Calculated properties

## SrAl2ZrO6 [I-42m]
SCAN results
E_f: -3.40 eV/atom

## SnHfCaBaO₆ [F-43m]
MACE-MPA-0+D3(BJ) (machine-learned potential) results
E_f: -2.99 eV/atom

## LaBiAl2O6 [Fm-3m]
AM05 results
remark: doubtful: it includes the strain energy of another functional's geometry
E_f: -2.73 eV/atom

## WTiCs₂Cl₆ [P-3m1]
DFT-PBEsol results
E_f: -1.38 eV/atom

## PtCu [P-6m2]
DFT-PBEsol results
E_f: -0.13 eV/atom

## SnMo2ReS8 [P3m1]
rev-vdW-DF2 results
remark: doubtful: it includes the strain energy of another functional's geometry
E_f: -0.60 eV/atom

## VHfO₄ [I4₁md]
optB86b-vdW results
remark: doubtful: it includes the strain energy of another functional's geometry
E_f: -3.11 eV/atom

## HgIr₄Mn₂Ge [R-3m]
DFT-r2SCAN results
remark: doubtful: it includes the strain energy of another functional's geometry
E_f: -0.12 eV/atom

## Ga₂InN₃ [P3m1]
PET-MAD-S 1.6+D3(BJ) (machine-learned potential) results
E_f: -0.47 eV/atom

## WNbS₂Se₂ [P3m1]
PBE+D3(BJ) results
E_f: -0.86 eV/atom

## Ca3BaS [Pm-3m]
WC results
remark: doubtful: it includes the strain energy of another functional's geometry
E_f: -0.66 eV/atom

## Ga₂RhRu [P4/mmm]
DFT-r2SCAN results
remark: doubtful: it includes the strain energy of another functional's geometry
E_f: -0.58 eV/atom